Computed values

Crystal, Space group, System, Functional, Remark, Mean Fermi velocity v_F [×10⁵ m/s]
W3Ni2N, P4132, r2SCAN structure, r²SCAN + spin-orbit coupling, -, 1.86
Ni2NbSn, Fm-3m, r2SCAN-relaxed structure, HSE06, the lattice has imaginary phonons at 295 K in one or more functionals, 6.52
BaSn5, P6/mmm, r2SCAN-relaxed structure, LAK, -, 11.6
HfCuSiAs, P4/nmm, r2SCAN-relaxed structure, r2SCAN, -, 7.60
AuCu3-type LaPd3, -, r2SCAN-relaxed structure, r²SCAN + spin-orbit coupling, -, 8.15
BaCu2Sb2, P4/nmm, r2SCAN-relaxed structure, r2SCAN, -, 8.28
MgCd, Pmma, "r2SCAN structure, axes b < a < c", HSE06, -, 12.9
L12 ZrRh3, Pm-3m, r2SCAN structure, PBEsol, -, 5.29